Computed values

Compound; Space group; System; Functional; Remark; Result; measured
Sr3Ti2O6; I4/mmm; -; BLYP; -; average DOS within approximately ±0.4 eV of the Fermi level 0.457 states/eV per atom; -
Ca3Mg2Ag; C2/m; -; HSE06; -; average DOS within approximately ±0.4 eV of the Fermi level 0.649 states/eV per atom; -
Sc4Pd2AuAg; R-3m; neutral vacant Pd site, 32-atom cell, from the pure elements; r2SCAN; -; defect formation energy 2.31 eV; -
Y5P4S; I4/m; -; r2SCAN; -; enthalpy of formation -2.04 eV atom⁻¹; -
fcc Al; -; (001) surface, 8.0 Å film; LDA; -; E_surf 1.10 J m⁻²; Al (Fm-3m): mean surface energy = 1.1 J/m² (300 K, approximate)
CrAl3; -; film, in (0001) orientation,, about 9 Å thick; HSE06; -; calculated E_gap 0.00 eV; -
orthorhombic BaSi2; Pnma; Ti on the Ba site (9-fold site), 1 in 8; HSE06; -; "calculated largest gap near EF 0.991 eV; calculated highest occupied to lowest unoccupied eigenvalue gap 0.991 eV; total magnetic moment per cell 2 μ_B; largest local spin magnetic moment μ_spin 1.719 μ_B"; "undoped BaSi2 (orthorhombic, BaSi2 type, Pnma): band gap = 1.3 eV (300 K, indirect; one of two listed values)"
Ca2CdO3; -; film, in (001) orientation,, about 10 Å thick ({110} on the underlying cubic axes); PBEsol+D4; -; ionization energy 3.48 eV; -
Li2HfCl6; R-3; nanosheet, 1 layer; LDA; -; ionization energy 8.53 eV; -
WCo2Ni; I-4m2; (100) surface, 5.3 Å film; r2SCAN; doubtful; magnetization M 0.66 μ_B/atom; -
K2CdSn; Cmcm; Bi on the Sn site, 1 in 8; r2SCAN; doubtful; "total magnetic moment per cell 0.247 μ_B; largest local spin magnetic moment μ_spin 0.014 μ_B"; -
ordered In0.5Al0.5Te; R3m; (11-20) surface, 6.1 Å film; HSE06; -; calculated direct band gap 1.037 eV; -
Pb2SnSe3; Cmmm; (010) surface, 9.1 Å film; PBEsol; -; E_surf 0.30 J m⁻²; -
Co3Ni2Al5; P4/mmm; -; HSE06; -; calculated E_gap 0.00 eV; -
HfIrAl5; P4/mmm; -; r2SCAN; -; average DOS within approximately ±0.4 eV of the Fermi level 0.312 states/eV per atom; -
ScCoC2; P4/nmm; (100) surface, 8.3 Å film; LDA; -; work function Φ 3.83 eV; -
Zr4Zn2In5; P2/m; -; PBEsol; -; θD from the mean sound velocity 328.4 K; -
Mn3ZnF8; C222; neutral vacant F site (site 2 of 3), 36-atom cell; PBEsol+U; not the ground state; "total magnetic moment per cell 44 μ_B; largest local spin magnetic moment μ_spin 4.721 μ_B"; -
Cr2Rh3Zn; P4/mmm; (101) surface, 8.5 Å film; vdW-DF-C09; -; magnetization M 0.94 μ_B/atom; -
RbPt2Se3; R-3m; -; AM05; -; "calculated largest gap near EF 1.037 eV; calculated highest occupied to lowest unoccupied eigenvalue gap 1.037 eV"; -
Ni6Ga8Al; R-3; Ge on the Ga site (6-fold site), 1 in 16; LDA; -; average DOS within approximately ±0.4 eV of the Fermi level 0.281 states/eV per atom; -
Ti2MoMn3; P4/mmm; (110) surface, 4.2 Å film; PBEsol; -; E_surf 2.81 J m⁻²; -
LaPt3Sn; P4mm; neutral vacant Pt site (10-fold site), 30-atom cell, from the pure elements; mBEEF; doubtful: it includes the strain energy of another functional's geometry; defect formation energy 1.72 eV; -
Ir5Rh3; Cmmm; neutral Ir vacancy (site 3 of 3), 32-atom cell, Ir-rich; r2SCAN+SOC; doubtful: it includes the strain energy of another functional's geometry; defect formation energy 1.64 eV; -